DFT results

[DFT (r2SCAN)] CaAuIn₂ (Cmcm), Sr_Ca defect, 1/8 substitution: a = 4.612 Å, cell length b = 10.90 Å, cell length c = 7.599 Å, avg. dopant–NN distance (13 neighbors) = 3.441 Å, volumetric strain based on volume per atom = 0.981 %
[DFT (PBEsol)] LaSc₂Zn (P4/mmm), Zr_Sc defect, 1/16 substitution: ΔE_sub = 0.21 eV
[DFT (r2SCAN)] Mg₆ZnAl (P3m1): density of states within about 0.4 eV of the Fermi energy = 0.365 states/eV per atom
[rVV10+U] post-titanite CaGe₂O₅, Cu_Ge defect (5-fold site), 1/8 substitution: net spin magnetic moment per cell = 1.001 μ_B, highest spin moment of any atom = 0.525 μ_B
[EV93] Pb₄CdS₃Se₂(11-20) slab (R3m), 4.2-Å-thick slab: ionization energy = 4.49 eV
[r2SCAN+rVV10] FeNi₅ (P4/mmm): net magnetic moment μ = 1.06 μ_B/atom
[PET-MAD-S 1.6 (machine-learned potential)] KTaN2 (I-42d): atomic volume = 18.5 Å³/atom
[DFT (PBEsol)] In₅N₂AsSb₂ (Cm): heat of formation = 0.10 eV per atom
[DFT (PBEsol)] LaAu₃Al₃(1 0 0) slab (Pmmn), 8.8-Å-thick slab: density of states within about 0.2 eV of the Fermi energy = 0.466 states/eV per atom
[DFT (r2SCAN)] Hg₄SSe₃ (Amm2): heat of formation = -0.22 eV per atom
[PET-OMat-S (machine-learned potential)] CsMnAs (P4/nmm), Al substituting for Mn, 1 in 8 (remark: doubtful: the cell's symmetry or starting geometry may have kept it from a lower structure): ΔE_sub = -0.58 eV
[SCAN+rVV10] Ga7P2As2Sb3 (Cm), neutral Sb-on-P antisite (site 2 of 2), 28-atom cell, from the pure elements (remark: doubtful: it includes the strain energy of another functional's geometry): E_f = 0.54 eV